{"compound": "tetragonal Sc8AlC4", "space_group": "I4/m", "method": "r²SCAN", "magnetisation μ_0M [T]": 0.093, "spin polarisation P(E_F) [%]": 48}
{"compound": "orthorhombic Y5RhPd2", "space_group": "Pbam", "method": "r²SCAN", "position of the reflectivity dip [nm]": 470, "minimum reflectance of the dip [%]": 35}
{"compound": "orthorhombic C10H6O4N4", "space_group": "Fmmm", "method": "r2SCAN+rVV10", "bandgap pressure coefficient α_P [meV/GPa]": -127, "calculated band gap volume deformation potential [eV]": 2.41, "calculated dE_g^dir/d ln V [eV]": 2.05, "B [GPa]": 19.0}
{"compound": "tetragonal La2Ru3IrGe4", "space_group": "P-4m2", "method": "r²SCAN", "number of 5d electrons per lanthanum atom in filled states": 2.0, "E_F-referenced center of mass of the occupied La 5d partial DOS [eV]": -2.80, "number of 4f electrons per lanthanum atom in filled states": 0.2, "E_F-referenced center of mass of the occupied La 4f partial DOS [eV]": -1.96, "number of 4d electrons per ruthenium atom in filled states": 7.5, "E_F-referenced center of mass of the occupied Ru 4d partial DOS [eV]": -2.29}